Computed values

| Compound | Symmetry | Case | Functional | Minimum acoustic wave modulus ρv_min² (5% strain in tension) [GPa] |
|---|---|---|---|---|
| ruthenium monosilicide (RuSi) | Pm-3m | in tension along [211], other stresses relaxed | r²SCAN | 72.4 |